Q: What does B2GP-PLYP-D3(BJ)//ωB97X-D3(BJ) give for the gas-phase dissociative ionization e⁻ + Mo(iPrCp)H → Mo(iPrCp)⁺ (rearranged) + H + 2 e⁻ (remark: not checked against measurements; a ground state's spin is unsure)?
A: The reaction threshold energy from thermochemistry at 0 K is 8.56 eV.

Task: estimate the LAK on r²SCAN geometries result for an O atom (neighbours Ga at 1.83 Å (which has 3 O), Ga at 1.87 Å (4 O), Zn at 1.89 Å (4 O); 3.31 Å from the defect) at an O vacancy (charge +1; the missing O was bonded to 3 Ga and 1 Zn; nearest metals Ga at 1.6 Å, Zn at 2.2 Å, Ga at 2.5 Å, Ga at 2.5 Å and Ga at 3.2 Å) in amorphous Ga-Zn oxide (Ga:Zn = 5:1) (remark: not checked against measurements; a learned potential made the glass; this form is never the stable one in HSE06).
Answer: ¹⁷O isotropic hyperfine coupling constant -52.4 MHz, principal value of A(¹⁷O) with the smallest magnitude -41.0 MHz, intermediate-magnitude principal value of the ¹⁷O hyperfine tensor -41.2 MHz and largest-magnitude principal value of the ¹⁷O hyperfine tensor -74.8 MHz

Q: What does HSE06 at r²SCAN's lattice give for the Ti-H pair (Ti_{Si}–H_{i}) in β-N4Si3 in P63/m, hexagonal (charge 0, Cs symmetry, local vibrational mode: the 2nd highest of 3, a bend or wag of H across its bond to N) (remark: may lie within the host's longitudinal optical band)?
A: The vibrational frequency in the harmonic approximation is 1164 cm⁻¹.

Q: What does ωB97X-D3(BJ) give for gaseous MoH(CO)⁻ (quintet, anion of: carbonylhydridomolybdenum) (remark: a ground state's spin is unsure)?
A: The vibrational zero-point energy is 0.294 eV, the smallest harmonic wavenumber is 128 cm⁻¹ and the harmonic wavenumber of the highest-frequency mode is 1839 cm⁻¹.